Calculated properties

Ge4SeS3 [P-1], C interstitial (C(i)), alloy with an ordered atomic arrangement / r²SCAN+rVV10 with HSE06 band edges (remark: a lower state may be missing; a charge may not be stable) / zero-phonon energy for electron capture at a centre of charge -1: 1.04 eV / E_rel (e⁻ capture at q = -1): 0.19 eV / average phonon energy for electron capture in charge state -1: 47 meV / lower bound on the HR factor for electron capture at charge -1: 3.9 / classical barrier height Eb for radiationless electron capture at defect charge -1: 0.97 eV / emission FWHM at 300 K for electron capture in charge state -1: 0.26 eV
reaction Co(EtCp)2* → Co(cyclo[C(CHCH3)CHCHCHCH])(EtCp)* + H* on Si-terminated CoSi2(111) precovered with 5.4 Cl per nm², surface cell area 1.49 nm² / RPBE//rev-vdW-DF2 / TS energy vs. gas-phase reactant: -0.08 eV / difference in gas-referenced transition-state energy between the covered and clean surfaces (covered − clean): -1.11 eV
amorphous Ga-Zn-O with Ga:Zn = 1:1, Ga atom (bonded to 5 O; 3.16 Å from the defect) at interstitial H (charge -1; as H on metal; nearest metals Zn at 1.6 Å, Zn at 1.7 Å, Ga at 3.2 Å, Ga at 3.2 Å and Ga at 3.5 Å) / HSE06 on r²SCAN geometries (remark: such values missed their lab check; a learned potential made the glass; usually not the lowest form at this charge; includes a lasting rearrangement of the glass) / ⁷¹Ga QCC (C_Q): 21.5 MHz
ZrSiO4 [I4_1/amd], Ru(i) diffusion, path: the lowest for long-range travel, charge +1 / DFT-HSE06 (remark: a change of spin could lower the barrier; a rival form or path lies close; the supercell may bias an open shell's anisotropy; not checked against measurements) / dE_m/dε for in-plane biaxial strain, (001) plane (ε > 0 in tension): -98 meV/% / slope of the hopping barrier versus tensile strain for uniaxial loading along [100]: -47 meV/%
amorphous In-Zn oxide (In:Zn = 1:5), O atom (of a hydroxyl; neighbours Zn at 1.94 Å (which has 4 O), Zn at 2.03 Å (4 O), Zn at 2.26 Å (4 O); H at 0.983 Å; 0.98 Å from the defect) at interstitial H (charge +1; as a hydroxyl; nearest metals Zn at 2.2 Å, Zn at 2.4 Å, Zn at 2.4 Å, Zn at 2.7 Å and In at 2.7 Å), 1 eV broadening, energy scale calibrated to ZnO's measured peak / r²SCAN with a full core hole (remark: not checked against measurements; a learned potential made the glass; includes a lasting rearrangement of the glass) / absolute height of the 1st of 3 peaks in the oxygen K-edge absorption spectrum: 1.23 Mb / peak absorption cross section at the oxygen K edge (2nd peak out of 3): 1.30 Mb / O K-edge NEXAFS cross section at the 3rd of 3 maxima: 0.60 Mb
TaN [P-62m], P trapped at a vacancy of Ta, energetically most favorable Ta site / DFT-r2SCAN (remark: not checked against measurements; the small cell strains the interstitial, raising its energy; includes the vacancy's move to another kind of site) / log₁₀ cv for 50% P trapping at 100 °C (cv in vacancies per host atom): -49.0 / log₁₀ cv for 50% P trapping at 400 °C (cv in vacancies per host atom): -27.2 / log₁₀ cv for 50% P trapping at 800 °C (cv in vacancies per host atom): -17.0
β-Si3N4(0001) (NH2: 6.0 nm⁻², NH: 6.0 nm⁻²), band of the rock of NH2 bonded to Si (one mode per cell) at the reacting site after the step N-H* + SiMe3Cl → N-SiMe2Cl* + CH4, cell area 1.5 nm² / r²SCAN+rVV10 (remark: such values missed their lab check in r2SCAN+rVV10; the product may have lower forms) / harmonic wavenumber ν̃ of the deuterated analogue (D instead of H): 731 1/cm
Si3H8* dissociation to SiH3SiHSiH3* + H* on the (112) face of Si-terminated tetragonal WSi2 carrying 4.0 N(CH3)2 per nm², surface cell area 1.24 nm² / optB88-vdW//rev-vdW-DF2 (remark: the same calculation in rev-vdW-DF2 missed its lab check on clean surfaces' barriers; it binds differently on the clean surface) / difference in gas-referenced transition-state energy between the covered and clean surfaces (covered − clean): 0.85 eV
hydrogenated amorphous silicon, with 10% H (modelled as H12Si108), reaction Si-Si + CH3OH → Si-OCH3 + H-Si of one molecule with one Si-Si bond, at one 2.36 Å bond picked as typical, with the attacked Si bonded to 4 Si, and the leaving Si to 4 Si at angles of 88°, 102° and 111° to the bond / r²SCAN+rVV10 (remark: barely checked against measurements; a learned potential made the glass; some cells of the glass have a lower form; probably about 0.2 eV too low, to judge by coupled cluster on molecules; the highest of 3 saddles) / ETS (vs. free gas + empty glass): 2.95 eV
additional O atom in a-Hf41Si11N48, one amorphous cell, bottleneck saddle of the minimum-barrier percolation path, Si 1.90 Å, Hf 2.02 Å, Hf 2.15 Å nearby, zero-point energy excluded / DFT-r2SCAN (remark: not checked against measurements; the glass itself settled at a saddle, which makes this unsure; for H in metallic glasses such barriers are mostly above the measured ones; a learned potential made the glass) / activation energy for permeation per atom relative to triplet O2 gas: -2.62 eV
zinc-blende ZnSe [F-43m], P on Se's site, charge -1, no free-carrier scattering, 1e20 defects/cm³ / PBEsol (partly with r²SCAN force constants) + T-matrix and Boltzmann transport (remark: the same calculation in r2SCAN missed its lab check on dopants that give free carriers; the defect's scattering is probably a little low) / lattice thermal conductivity κL at 300 K including only the force-constant perturbation of the defect: 17.3 W/mK
MnCl2 (10-14), reaction Mn(CH3CN)* + 2 Cl* → Mn vacancy + MnCl2(CH3CN)(g) at a top Mn atom (originally bonded to 5 Cl), 1.58 nm² surface cell / r²SCAN+rVV10 (remark: not checked against measurements) / energy cost of releasing the etch product from the surface into the gas phase: 2.80 eV
amorphous Ga-Zn-O with Ga:Zn = 1:2, Zn atom (bonded to 4 O; 3.29 Å from the defect) at interstitial H (charge -1; as a hydroxyl; nearest metals Zn at 2.4 Å, Zn at 2.4 Å, Ga at 2.5 Å, Zn at 2.9 Å and Zn at 3.1 Å) / DFT-r2SCAN (remark: such values missed their lab check; a learned potential made the glass; metals trap two of the electrons, and in HSE06 such forms are almost never as stable as charge +1; includes a lasting rearrangement of the glass) / electric quadrupole interaction constant C_Q(⁶⁷Zn): 18.4 MHz / EFG asymmetry parameter η: 0.12
Y2O3 glass, reaction Y-O + HCl → Y-Cl + H-O of one molecule with one Y-O bond, for cleavage of one 2.19 Å bond selected for a low transition-state energy, where the attacked Y has 6 O neighbors and the departing O has 3 Y neighbors, with angles of 113° and 124° to the bond at that O / PBE0-D3(BJ) on r²SCAN+rVV10 geometries (remark: a learned potential made the glass) / theoretical E_LUMO − E_HOMO at Γ for the starting cell without the molecule: 5.98 eV
zinc-blende SiGe, complex of an O interstitial and an O interstitial (O(i)–O(i)), an ordered alloy, charge 0, Cs symmetry, local vibrational mode: the 6th highest of 7, in a phonon gap / DFT-r2SCAN / modal KE fraction on the other defect O: 0.30 / fraction of the mode's kinetic energy on a Si atom 1.61 Å from the defect's O atom: 0.30 / fraction of the mode's kinetic energy on a Ge atom 1.81 Å from the defect's O atom: 0.12 / mode kinetic energy fraction on one of the two defect O atoms: 0.05 / angular deviation from ⟨111⟩ of the motion of the other atom of the defect's oxygen pair: 0 °
amorphous In-Ga-O with In:Ga = 3:1, O atom (bonded to 3 In and 1 Ga at 2.00 to 2.26 Å), quenched sample no. 5, free of defects / DFT-r2SCAN (remark: such values missed their lab check; a learned potential made the glass) / ¹⁷O quadrupolar coupling constant C_Q: -0.84 MHz / EFG asymmetry parameter η: 0.73
gaseous TiCl3(StBu), name: (tert-butanethiolato)trichlorotitanium / binary-encounter-Bethe (BEB) theory on G0W0 levels//ωB97X-D3(BJ) (remark: not checked against measurements) / electron-impact ionization rate constant (Maxwellian EEDF, Te = 2 eV): 5.9e-16 m³/s / electron-impact ionization rate constant (Maxwellian EEDF, Te = 3 eV): 5.4e-15 m³/s / electron-impact ionization rate constant (Maxwellian EEDF, Te = 5 eV): 3.8e-14 m³/s / electron-impact ionization rate constant (Maxwellian EEDF, Te = 10 eV): 2e-13 m³/s
reaction 9 Cu(acac)2(g) + 22 Al(CH3)3(g) → Cu9Al4(s) + 18 Al(acac)(CH3)2(g) + 30 CH3(g), acac: acetylacetonate / ωB97M(2) with measured sublimation enthalpies and rev-vdW-DF2's formation energy of the solid (remark: the same calculation in ωB97M-V missed its lab check) / ΔrH(298 K): 3.09 eV
Ga2O3 in the amorphous phase, O atom (bonded to 3 Ga at 1.87 to 1.90 Å), quenched sample no. 5, free of defects / HSE06 on r²SCAN geometries (remark: such values missed their lab check; a learned potential made the glass) / ¹⁷O quadrupolar coupling constant C_Q: 6.37 MHz
Pt adatom on free-standing single-layer 1H-MoS2 under 4% biaxial tensile strain, with one S vacancy in the top face and one in the bottom face as close as possible / HSE06+rVV10 on r²SCAN+rVV10 geometries (remark: the same calculation in r2SCAN+rVV10 missed its lab check) / E_bind at the most favourable binding site, free-atom reference, positive when bound: 5.91 eV / energy of the lowest-energy site referenced to the adatom on the pristine sheet: -2.76 eV
reaction Al(CH3)(Cp)* → Al(Cp)* + CH3* on Al-terminated NiAl(100) / rev-vdW-DF2 (remark: this method missed its lab check; an adsorbate's ring lies on the surface, and has nearly left its metal; the saddle is mainly another motion than the bond's breaking) / transition-state energy relative to the adsorbed reactant: 0.57 eV
a bilayer of WSSe (Se-W-S from the bottom) on WSSe (S-W-Se from the bottom) sliding from AbA BcB to AbA CaC stacking, at +4% biaxial strain, sites lettered from the bottom, anions in capitals / optB86b-vdW (remark: the same calculation in r2SCAN+rVV10 missed its lab check; sensitive to the choice of valence shells) / Frenkel–Kontorova width of a shear-type domain wall: 3.74 nm
hydroxylated (-111) face of monoclinic-phase ZrO2 bearing 4.5 bridging OH groups per square nanometer, intact adsorbed hexafluorobutadiene, at a coverage of 0.75/nm² / r²SCAN on r²SCAN+rVV10 geometries / adsorbate-induced VL shift vs. the surface before adsorption: 0.48 eV
the gas-phase ion-pair formation e⁻ + S(OiPr)2 → S(OiPr)⁻ + OiPr⁺ (rearranged) + e⁻ / B2GP-PLYP-D3(BJ)//ωB97X-D3(BJ) (remark: not checked against measurements) / minimum energy thermochemically required for the reaction at 0 K: 6.75 eV
Hf(NMe2)4 adsorbed on graphite(0001), molecular adsorption, coverage 0.77 nm⁻² / r²SCAN+rVV10 / total Bader charge summed over the adsorbate atoms, net of nuclear charge: 0.01 e / work function change upon adsorption: -0.03 eV
Si dangling bond (backed by one Ge, one O and one Si) near the interface of HfO2/SiO2 on Si0.5Ge0.5(001) strained to Si, 0.4 Å into the Si0.5Ge0.5 from interface 4, the lower (001) face of Si0.5Ge0.5 against SiO2, total charge 0, reaction: among the atoms of Si• + HF, a step that breaks Hf-F and forms Si-F / RPBE (remark: one path at one site in one model; the products have a lower arrangement; not checked against measurements) / energy of the reaction-path end point relative to the neutral dangling bond and HF at infinite separation: -0.68 eV
ScAl7N8 [Cm], Li on Al's site, an ordered alloy, on the 2a site with 4 N neighbours at a mean 1.91 Å / DD-RSH-CAM (remark: this charge state isn't settled) / d_min(Li–N), q = 0: 1.97 angstrom / magnitude of the Li displacement from its lattice site for defect charge 0: 0.24 angstrom / d_min(Li–N), q = -1: 2.02 angstrom / magnitude of the Li displacement from its lattice site for defect charge -1: 0.17 angstrom / d_min(Li–N), q = -2: 2.01 angstrom / magnitude of the Li displacement from its lattice site for defect charge -2: 0.02 angstrom
α-cristobalite SiO2(101) with 4.9 single silanols per nm², band of the O-H stretch of weakly hydrogen-bonded OH bonded to Si (the lower in wavenumber of 2 such; 3 modes per cell) at the reacting site before the step O-H* + Si(nPr)(OMe)3 → O-Si(nPr)(OMe)2* + MeOH, 1.6 nm² cell / r²SCAN+rVV10 (remark: such values missed their lab check in r2SCAN+rVV10) / intensity-weighted mean harmonic frequency: 3696 1/cm / harmonic wavenumber ν̃ of the deuterated analogue (D instead of H): 2692 1/cm
MgZnO2 [Pmc21], Na on Mg's site, an ordered alloy / DD-RSH-CAM (remark: the host's gap may be too wide; this method missed its lab check) / transition level ε(1+/0) measured from the VBM: 1.66 eV / transition level ε(1+/0) measured down from the CBM: 4.07 eV / transition level ε(0/1-) measured from the VBM: 2.28 eV / transition level ε(0/1-) measured down from the CBM: 3.45 eV
hydroxylated (0001) surface of α-Al2O3 with a bridging OH density of 15.3 nm⁻², Ga atom (in C2H5Ga; bonded to C, and to 3 O of the surface) of the adsorbed product of the step O-H* + O-GaEt2* → (O)2GaEt* + C2H6 (earlier: GaEt3 binds at O-H and loses Et as C2H6), at a coverage of 0.73/nm² / HSE06 ΔSCF on r²SCAN+rVV10 geometries (remark: not checked against measurements; the product may have lower forms) / Ga 2p3/2 chemical shift relative to Ga bonded to 3 C in gaseous triethylgallium: -1.73 eV
an adlayer of cod on Al/Cu-terminated θ-CuAl2(101), 1.88 nm² cell, cod: 1,5-cyclooctadiene / RPBE//rev-vdW-DF2 (remark: not checked against measurements; the surface itself rearranges; a forced packing, past saturation) / ΔE_ads per adsorbate (mean, 3.7 nm^-2, negative = exothermic): 1.54 eV
Si(100)-(2×1), with one H on each dimer atom, one impact of a neutral 25 eV Xe atom, incident along the normal, on a line that passes 1.92 Å from Si 1.2 Å below the top and 0.14 Å from Si 2.5 Å below the top, slab at 0 K / r²SCAN molecular dynamics (remark: not checked against measurements; not converged with the k-mesh; one trajectory, not a mean) / z_top − z_Xe for the Xe that stays, relaxed, with z_top the host's highest atom: 2.7 angstrom / distance from the Xe that stays to the nearest Si atom (after relaxing): 2.65 Å / number of the slab's bonds left broken between the atoms that remain, after relaxing: 5 / number of bonds formed anew between the slab's remaining atoms, relaxed structure: 6